DFT results

With HSE06, we obtain for interstitial H in amorphous InGaZnO4 (cooled at 270 K/ps) (mean over 7 sites with 2 In + 1 Zn around the hydroxyl's O, Fermi level at the conduction band minimum, against ½H2) (remark: a learned potential made the glass; not checked against measurements) an E_form, charge state +1 of -0.73 eV.
Calculations on NH2 on the (111) surface of iridium precovered with 6.8 CN species per nm² (surface cell area 1.03 nm²) with rev-vdW-DF2 (remark: this method missed its lab check on clean surfaces; the search may have missed a lower arrangement of the layer) yield a formation energy relative to NH3(g) and H2(g) of -0.50 eV and a coverage-induced change in adsorption energy from the clean surface (positive if weaker) of 0.00 eV.
Calculations on CH2CH2I adsorbed on Rh(111) with an F precoverage of 9.9 nm⁻² (surface cell area 1.01 nm²) with optB88-vdW//rev-vdW-DF2 (remark: the same calculation in rev-vdW-DF2 missed its lab check on clean surfaces) yield a formation energy E_f with respect to gaseous CH4, HI and H2 of 0.34 eV.
With RPBE//rev-vdW-DF2, we obtain for SiH3 adsorbed on Si-terminated CoSi2(111) precovered with 5.4 Co per nm² (1.12 nm² cell) (remark: the same calculation in rev-vdW-DF2 missed its lab check on clean surfaces) a formation energy relative to SiH4(g) and H2(g) of -1.80 eV and a coverage-induced change in adsorption energy from the clean surface (positive if weaker) of -1.34 eV.
With HISS, we obtain for an O vacancy near the interface of HfO2 on Ge(001) (0.4 Å into the amorphous HfO2 from interface 1, the upper (001) face of Ge against HfO2, at a site bonded to 2 Ge + 1 Hf, Fermi level at the VBM of Ge, against O2 molecules) (remark: one site in one model; includes a wider rearrangement of the stack; the carrier is trapped on other atoms nearby; not checked against measurements) an E_form(q = +1) of 3.46 eV.
Calculations on H_i near the a-HfO2/a-In2O3 interface (2.3 Å inside a-In2O3 from interface 1, coordinated by 1 O (q = +1) or 2 In (q = -1), EF = EV of a-In2O3, H2 molecule reference) with HISS (remark: one site in one model; its depth differs with its charge; not checked against measurements) yield an E_form(q = -1) of 4.25 eV.
With RPBE//rev-vdW-DF2, we obtain for atomic H adsorbed on Al-terminated γ-TiAl(110) precovered with 17.5 Al per nm² (1.37 nm² cell) (remark: the same calculation in rev-vdW-DF2 missed its lab check on clean surfaces) a ΔE_form, H2(g) reference of 0.03 eV and a coverage-induced change in adsorption energy from the clean surface (positive if weaker) of 0.43 eV.
Calculations on oxygen vacancy near the Al2SiO5/GaN(0001) interface (5.0 Å into the amorphous Al2SiO5 from interface 1, the Ga face, (0001), of GaN against Al2SiO5, at a site bonded to 2 Al + 1 Si, Fermi level at the VBM of GaN, against O2 molecules) with HSE06 (remark: one site in one model; not checked against measurements) yield an E_form(q = +1) of 3.69 eV and an E_form(q = 0) of 5.67 eV.
Calculations on oxygen interstitial defect in a-Ga-Zn-O, Ga/Zn = 2/1 (at a site where it rests at charge 0 as a peroxide ion, with O bonded to Ga at 1.95 Å, Zn at 2.03 Å, Ga at 2.03 Å, and O bonded to Ga at 1.99 Å, Zn at 2.22 Å, Fermi level at the conduction band minimum, against ½O2) with DD-PBE0 (remark: a learned potential made the glass; not checked against measurements, and a related check on crystals missed; a single hole may be bound too weakly; one site in one model; a lower form of another sort isn't counted) yield an E_form, charge state -1 of -0.24 eV.
With HISS, we obtain for the H interstitial near the SiO2/4H-SiC(11-20) interface (d = 1.8 Å into a-SiO2 (interface 1), coordination 1 O for charge +1 and 1 O for charge -1, Fermi level at the 4H-SiC valence-band maximum, μ from H2 molecules) (remark: one site in one model; the H stays a proton, with its electrons on the stack's own atoms; not checked against measurements) an E_form(q = 0) of -0.67 eV and an E_form(q = -1) of 1.25 eV.
With optB88-vdW//rev-vdW-DF2, we obtain for cyclo[C(C)CHCHCHCH] adsorbed on Si-terminated HfSi(210) (axes b < c < a) (remark: the same calculation in rev-vdW-DF2 missed its lab check) a formation energy relative to CH4(g) and H2(g) of 6.45 eV.
With rev-vdW-DF2, we obtain for BHN(C(CH3)(NCH3))(CH3) adsorbed on Ru(10-11) (remark: this method missed its lab check; some starts fell apart, so it may be short-lived) a formation energy w.r.t. BH3(g) + NH3(g) + CH4(g) + H2(g) of -0.37 eV.
Calculations on CH3CHOH* on Mo(110) at an acac precoverage of 2.3 nm⁻² (1.75 nm² cell, acac: acetylacetonate) with rev-vdW-DF2 (remark: this method missed its lab check on clean surfaces; the layer has a lower arrangement that the search missed) yield a formation energy E_f with respect to gaseous CH4, H2O and H2 of 1.40 eV.
Calculations on interstitial H in the Al2O3/Si(001) interface region (0.2 Å into the amorphous Al2O3 from interface 1, the upper (001) face of Si against Al2O3, bonded to 1 O at charge +1, bonded to 1 Si at charge -1, Fermi level at the VBM of Si, against H2 molecules) with HISS (remark: one site in one model; its rebonding leaves an atom further out short of a bond; not checked against measurements) yield an E_form(q = 0) of 0.66 eV.
Calculations on SiH2CH3 adsorbed on the silicon-terminated (112) face of tetragonal WSi2 already covered with 16.9 fluorine atoms per square nanometer (surface cell area 1.24 nm²) with r2SCAN+rVV10//rev-vdW-DF2 (remark: the same calculation in rev-vdW-DF2 missed its lab check on clean surfaces; the surface itself rearranges; the layer rearranges into a lower form than its reference; the layer has a lower arrangement that the search missed; may include a further rebuilding of the surface) yield a formation energy E_f with respect to gaseous CH4, SiH4 and H2 of 0.50 eV.
Calculations on La on Si's site near the interface of Si4O5N2 on Si(001) (1.5 Å into the amorphous Si4O5N2 from interface 2, at a site bonded to 1 N + 3 O, Fermi level at the VBM of Si, against double hcp La and Si) with HISS (remark: one site in one model; a hybrid's energy for a metal is a doubtful reference; not checked against measurements) yield an E_form(q = +1) of 1.06 eV, an E_form(q = 0) of 0.85 eV and an E_form(q = -1) of 1.61 eV.
Calculations on the CCHC(O)O adsorbate on Pt(111) with rev-vdW-DF2 (remark: this method missed its lab check) yield a formation energy E_f with respect to gaseous CH4, H2O and H2 of 4.53 eV.
With r2SCAN+rVV10//rev-vdW-DF2, we obtain for SiH2CH3 adsorbed on Co/Si-terminated CoSi(100) precovered with 0.6 iPr-dad per nm² (1.56 nm² cell, iPr-dad: 1,4-diisopropyl-1,4-diazabutadiene) (remark: the same calculation in rev-vdW-DF2 missed its lab check on clean surfaces; the energy of spin polarization is rev-vdW-DF2's; the slab's lower magnetic state isn't used) a formation energy E_f with respect to gaseous CH4, SiH4 and H2 of -1.40 eV.
Calculations on Pt(CH3)3Cp adsorbed on Si-terminated PtSi(011) (axes b < a < c) precovered with 15.8 Si per nm² (surface cell area 1.58 nm²) with r2SCAN+rVV10//rev-vdW-DF2 (remark: the same calculation in rev-vdW-DF2 missed its lab check on clean surfaces; the search may have missed a lower arrangement of the layer) yield a formation energy (against Pt(CH3)3Cp(g)) of -0.68 eV.
Calculations on adsorbed AlClF on Al-terminated NiAl(100) with optB88-vdW//rev-vdW-DF2 (remark: the same calculation in rev-vdW-DF2 missed its lab check) yield a formation energy taking Al(s), HCl(g), HF(g) and H2(g) as the reference states of -4.25 eV.
With HSE06, we obtain for O-vacancy defect near the interface between HfSiO4 and Si(001) (7.1 Å into the amorphous HfSiO4 from interface 1, the upper (001) face of Si against HfSiO4, at a site bonded to 2 Hf + 1 Si, Fermi level at the VBM of Si, against O2 molecules) (remark: one site in one model; a nearby site is lower; a lower state of another sort isn't counted; not converged with the cell's size; a lower structure may be missing; not checked against measurements) an E_form(q = +2) of 4.09 eV.
Calculations on interstitial H near the interface of pseudomorphic Ge on Si(001) (5.8 Å into the Ge from interface 1, bonded to 2 Ge at charge +1, bonded to 1 Ge at charge -1, Fermi level at the VBM of Ge, against H2 molecules) with HSE06 (remark: one site in one model; a charge may be bound only by the small cell; not checked against measurements) yield an E_form(q = 0) of 2.03 eV.
Calculations on SiH3SiH2SiH2 on IrSi(011) (axes b < a < c), Si termination, precovered with 5.1 F per nm² (surface cell area 1.57 nm²) with optB88-vdW//rev-vdW-DF2 (remark: the same calculation in rev-vdW-DF2 missed its lab check on clean surfaces) yield a formation energy relative to SiH4(g) and H2(g) of -1.45 eV.
Calculations on O_i near the a-SiO2/a-InGaZnO4 interface (4.7 Å into the amorphous InGaZnO4 from interface 1, bonded to 1 In + 1 O + 1 Zn at charge +2, bonded to 1 Ga + 1 In + 1 Zn at charge -2, Fermi level at the VBM of amorphous InGaZnO4, against O2 molecules) with r2SCAN (remark: one site in one model; not converged with the cell's size; not checked against measurements) yield an E_form(q = +2) of 0.55 eV, an E_form(q = -1) of 2.16 eV and an E_form(q = -2) of 2.71 eV.